Simulation summary

Within hybrid DFT (HSE06), orthorhombic I6Mn2V in #58 is found to have a HSE06 mean altermagnetic band splitting of 0.008 eV.
the orthorhombic AsLi4N3 (112) surface in #73 was studied in DFT (r2SCAN), where its E_vac − E_VBM equals 3.46 eV.
orthorhombic Ca3MnN3 in #63 was studied in DFT (r2SCAN), where its formation energy from the elements equals -1.04 eV atom⁻¹.
Within hybrid DFT (HSE06), orthorhombic CdHgMg2Te4 in #31 is found to have a computed band gap of 1.93 eV.
cubic NbNi2Sn in #225 was studied in DFT (r2SCAN), where its modulus of rigidity (G) equals 47 GPa and its elastic modulus (E) equals 129 GPa.
Within DFT (r2SCAN), trigonal Ge3Ni in #164 is found to have a formation energy from the elements of -0.07 eV atom⁻¹.
Within DFT (r2SCAN), monoclinic NdSbTi5 in #11 is found to have a formation energy from the elements of -0.35 eV atom⁻¹.
Within DFT (r2SCAN), monoclinic Cu2Hf2O5 in #12 is found to have a volume of 13.7 A^3/atom.
Within PBEsol+DMFT at 600 K with a fixed double counting, paramagnetic, Co3Ga2 in I4/mmm (double counting: fixed, bands: pbesol, kelvin: 600) is found to have a PM-state E_gap (DMFT) of 0.0 eV, a DFT+DMFT mass enhancement factor of 2.47, a γ_DMFT per f.u. of 54.5 mJ/(mol K²), a maximum persistent local magnetic moment along one axis in the paramagnetic state (DMFT) of 0.78 μB and a maximum DMFT instantaneous local moment √⟨m_z²⟩ of 1.56 μB.
Ta14NbRh in Cmmm was studied in r2SCAN+DMFT at 600 K with a fixed double counting, paramagnetic, where its PM-state E_gap (DMFT) equals 0.0 eV, its DFT+DMFT mass enhancement factor equals 1.01, its γ_DMFT per f.u. equals 36.5 mJ/(mol K²), its maximum DMFT instantaneous local moment √⟨m_z²⟩ equals 1.69 μB and its maximum persistent local magnetic moment along one axis in the paramagnetic state (DMFT) equals 0.10 μB.
Within r2SCAN+U+rVV10, rhombohedral BiCuNi2O6 in #146 is found to have a formation energy from the elements of -1.01 eV atom⁻¹.
Within hybrid DFT (HSE06), triclinic Cu2O5V in #2 is found to have a computed smallest direct band-gap energy Eg,dir of 2.15 eV and a mass density of 4.31 g/cm^3.
Within r2SCAN+U, orthorhombic CoCu2O5Sc in #64 is found to have a maximum on-site magnetic moment of 0.64 μB, a saturation magnetisation μ_0M_s of 0.00 T and an energy of the lowest non-ferromagnetic order relative to the ferromagnetic state of -13 meV per magnetic atom.
orthorhombic ScSe3Y in #62 (non-spin-polarized) was studied in r2SCAN+rVV10, where its formation energy from the elements equals -2.08 eV atom⁻¹.
Within r2SCAN+rVV10, orthorhombic Au2O4Sn in #38 is found to have a computed band gap of 0.16 eV.
Within r2SCAN+rVV10, Hf3S5 in P-1 is found to have a mass density of 7.02 g/cm^3, a decomposition energy (negative if stable) of -2 meV/atom, a cohesive energy of 6.23 eV atom⁻¹ and a DOS(EF) of 0.32 per eV per atom.
Within DFT (r2SCAN), Co20Al3B6 in Fm-3m is found to have a volume of 9.7 A^3/atom.
cubic Fe4GeTi3 in #229 was studied in DFT-PBEsol, where its mass density equals 7.59 g/cm^3, its decomposition energy (negative if stable) equals 20 meV/atom and its DOS(EF) equals 0.12 per eV per atom.
Within r2SCAN+DMFT at 600 K with a fixed double counting, paramagnetic, trigonal Fe2Rh3Sn3Ti2Zr in #156 is found to have a maximum DMFT instantaneous local moment √⟨m_z²⟩ of 1.86 μB and a maximum persistent local magnetic moment along one axis in the paramagnetic state (DMFT) of 0.92 μB.
Within DFT (r2SCAN), orthorhombic BaCu2W in #51 is found to have a formation energy from the elements of 0.06 eV atom⁻¹.
Within DFT (r2SCAN), the tetragonal B2Ni5Si (112) surface in #140 (non-spin-polarized) is found to have a surface energy of 2.06 J/m².
YFe10Ge2 in I4/mmm was studied in DFT (r2SCAN), where its maximum on-site magnetic moment equals 2.84 μB, its saturation magnetisation μ_0M_s equals 1.71 T, its unsigned degree of spin polarisation at EF equals 60 % and its energy of the lowest non-ferromagnetic order relative to the ferromagnetic state equals 13 meV per magnetic atom.
Within DFT (r2SCAN), rhombohedral CPt4Ta3 in #166 is found to have a formation energy from the elements of -0.47 eV atom⁻¹.
Within r2SCANh, triclinic Ag2CF6O2Ru in #2 is found to have a computed band gap of 1.90 eV.